At the HSE06-D3(BJ) level, the band of the bend of OH bonded to Hf and O (the higher in wavenumber of 2 such; one mode per cell) at the reacting site after the step O-HfCl3* + H2O2 → O-HfCl2(OOH)* + HCl (earlier: HfCl4 binds at O-H and loses Cl as HCl) on α-cristobalite SiO2(101) with a single-silanol density of 4.9 nm⁻² (1.6 nm² per periodic cell) (remark: such values missed their lab check in r2SCAN+rVV10; the product may have lower forms) shows an ω_harm of 1302 cm⁻¹.